When monoclinic MgV6O15 in Cm, #8 is calculated with r²SCAN+U, the nearest-neighbour V–O distance is 1.56 Å and the nearest-neighbour Mg–O distance is 1.97 Å.
When the (001) facet of triclinic Cs2Al2O(PO4)2 in P-1, #2 (O termination above Cs) is calculated with DFT (r2SCAN), the displacement of surface oxygen atoms away from the middle of the slab is -0.04 Å.
We ran DFT (r2SCAN) on a neutral Sn vacancy in ilmenite-type ZnSnO3 in R-3 (Sn-rich) and found that its ΔE_f is 9.75 eV.
We ran DFT (r2SCAN) on the (111) facet of L12 Pt3Sn in Pm-3m, #221 (Pt3Sn termination above Pt3Sn) and found that its surface energy γ is 1.37 J/m^2.
We ran hybrid DFT (HSE06) on orthorhombic ZrGeTe3Se in Cmc21, #36 and found that its calculated energy band gap of an isolated layer is 1.33 eV.
We ran r²SCAN+rVV10 with HSE06 band edges on an interstitial cobalt atom in alpha-As2Se3 and found that its (+/2+) double donor level above the valence band is 0.37 eV, its (+/2+) double donor level below the conduction band is 1.63 eV, its (−/+) transition level above the valence band is 1.32 eV and its (−/+) transition level below the conduction band is 0.68 eV.
When the (001) facet of monoclinic BaMgIn11 in C2/m, #12 (half a plane of BaIn2 termination above 2 In) is calculated with DFT (r2SCAN), the surface energy γ is 0.41 J/m^2.
We ran DFT (r2SCAN) on the (101) surface of ScZrCo2Al in Imm2 (ending in Al over Zr and, on the other side, ending in Sc over 2 Co) and found that its mean surface energy γ is 2.06 J/m^2 and its isotropic part of the mean tensile surface stress is 2.0 N/m.
When a lithium antisite on the indium site in trigonal LiInMo3O8 in P3m1, #156 is calculated with DD-RSH-CAM (remark: further charges may be stable), the (2−/−) double acceptor level above the valence band is 1.24 eV and the (2−/−) double acceptor level below the conduction band is 1.90 eV.
When YCuTeS in P21/c is calculated with r²SCAN with HSE06 band edges, the n-type pinning energy below the conduction band minimum is 0.48 eV.
When the (001) facet of orthorhombic CuVO4 in Imma, #74 (2 O termination above V, from the bulk band edges) is calculated with hybrid DFT (HSE06), the electron affinity is 6.94 eV.
We ran DFT (r2SCAN) on monoclinic ordered In0.25Al0.75N in Cm, #8 and found that its volume is 11.6 Å3/atom.
When the (100) facet of walstromite (BaCa2Si3O9) (O termination above O and O, from the bulk band edges) is calculated with hybrid DFT (HSE06), the E_vac − E_VBM is 6.98 eV.
We ran hybrid DFT (HSE06) on a random mixed crystal of CdSn0.633Si0.367P2 in I-42d, #122 and found that its calculated bandgap energy is 1.68 eV.
We ran DD-RSH-CAM on an oxygen vacancy defect in monoclinic Bi2Ti4O11 in C2/m, #12 (Wyck. 4i, x/a = 0.06, y/b = 0, z/c = 0.67) (remark: further charges may be stable; By its imaginary polar vibration the perfect crystal would distort at 0 K, and these numbers are for the undistorted form) and found that its (0/2+) transition level above the valence band is 3.35 eV and its (0/2+) transition level below the conduction band is 1.00 eV.
We ran DFT (r2SCAN) on the (10-10) facet of trigonal ordered Mg0.2Zn0.8S in P3m1, #156 (Zn5S5 termination above Mg2Zn3S5, from the bulk band edges) and found that its electron affinity is 3.69 eV.
We ran hybrid DFT (HSE06) on orthorhombic PdPTe in Pbcn, #60 and found that its calculated energy band gap of an isolated layer is 1.52 eV.
We ran r²SCAN with HSE06 band edges on As on Zn's site in CaZn2As2 in P-3m1 (in the growth that favours it most) (remark: further charges may be stable) and found that its defect formation energy ΔH_D,q (q = +1, E_F = E_V) is 1.32 eV and its defect formation energy ΔH_D,q (q = 0, E_F = E_V) is 2.60 eV.
When O vacancy in Li8Ta2O9 in P-1 (site 2i at 0.42 0.36 0.06) is calculated with r²SCAN with HSE06 band edges, the emission bandwidth at 300 K for hole capture by a center of charge +1 is 0.79 eV.
We ran r²SCAN+rVV10 with HSE06 band edges on a sulfur atom occupying a phosphorus lattice site in hexagonal K5AuP2 in P63/mmc, #194 (at the chemical potential limit most favorable to the defect) and found that its defect formation energy ΔH_D,q (q = +1, E_F = E_V) is 0.27 eV and its defect formation energy ΔH_D,q (q = 0, E_F = E_V) is 1.46 eV.
We ran r²SCAN+rVV10 on the (001) surface of La6P2Se3S in C2/m (ending in half a plane of S over La) and found that its workfunction is 3.11 eV.
We ran r²SCAN+rVV10 with HSE06 band edges on an oxygen atom occupying a nitrogen lattice site in tetragonal ThNBr in P4/nmm, #129 (at the chemical potential limit most favorable to the defect) and found that its energy of defect formation with the Fermi level at the gap centre is -1.56 eV.
We ran DFT (r2SCAN) on the (10-1) facet of lithiotantite (LiTa3O8) (O termination above 2 O and O) and found that its displacement of surface oxygen atoms away from the middle of the slab is 0.15 Å.
When a selenium self-interstitial in monoclinic YCuSe2 in C2/m, #12 (at the chemical potential limit most favorable to the defect) is calculated with r²SCAN with HSE06 band edges (remark: further charges may be stable), the energy of defect formation with the Fermi level at the gap centre is 2.35 eV.
We ran r²SCAN with HSE06 band edges on Ga on Ge's site in alpha-cristobalite GeO2 in P41212 (in the growth that favours it most) and found that its defect formation energy ΔH_D,q (q = 0, E_F = E_V) is 2.09 eV and its defect formation energy ΔH_D,q (q = -1, E_F = E_V) is 4.48 eV.
When the (210) facet of cubic Ti3NbN4 in Pm-3m, #221 (TiN (out of TiNbN2) termination above Ti2N2) is calculated with DFT (r2SCAN), the workfunction is 2.89 eV.
When Se vacancy in HgZn3Se4 in Pmn21 (site 2a at 0 0.16 0.4, in the growth that favours it most) is calculated with r²SCAN+rVV10 with HSE06 band edges (remark: further charges may be stable), the defect formation energy ΔH_D,q (q = +2, E_F = E_V) is 0.86 eV and the defect formation energy ΔH_D,q (q = 0, E_F = E_V) is 1.86 eV.
We ran r²SCAN+rVV10 on a neutral Se vacancy in WSeS in P-3m1 (Se-rich) and found that its ΔE_f is 2.79 eV.
We ran r²SCAN+rVV10 with HSE06 band edges on a fluorine atom occupying a tellurium lattice site in tetragonal Cu6NbVTe8 in P-42m, #111 (Wyckoff position 4n (0.25, 0.25, 0.37)) and found that its no. of unpaired electrons for defect charge +1 is 0.00 and its no. of unpaired electrons for defect charge 0 is 1.
We ran r²SCAN+U on the (100) facet of tetragonal Ba2CoSi2O7 in P-421m, #113 (O termination above Ba, from the bulk band edges) and found that its electron affinity is 1.60 eV.
We ran DFT (r2SCAN) on the (11-20) facet of rhombohedral Ni3(O2)4 in R-3, #148 (NiO2 (out of Ni2O2) termination above O) and found that its workfunction is 5.33 eV.
We ran DFT (r2SCAN) on the (001) surface of CuAu-ordered Ga2AsP in P-4m2 (ending in half a plane of Ga over P and, on the other side, ending in half a plane of Ga over As) and found that its mean surface energy γ is 1.10 J/m^2, its unoccupied surface-state depth (E_c − E_ss) is 0.48 eV and its isotropic part of the mean tensile surface stress is -0.1 N/m.